Simulation summary

Formula & Symmetry & Functional & Second-order elastic constant C$_{33}$ [GPa] & Second-order elastic constant C$_{44}$ [GPa] & Poisson's ratio from the Hill-averaged bulk and shear moduli & Polycrystalline P-wave velocity [km s⁻¹] & Speed of sound (shear waves, polycrystal) [km s⁻¹] & Debye characteristic temperature from elastic data [K] \\
\hline
CoMg$_{2}$Sn & P6$_{3}$/mmc & GGA-PBEsol & 110.6 & 48.94 & 0.264 & 5.154 & 2.918 & 369.7 \\